Simulation summary

## Ge3SbTe6(40-3) in P2_1/m
r²SCAN+rVV10 results
surface energy σ: 0.3 J/m^2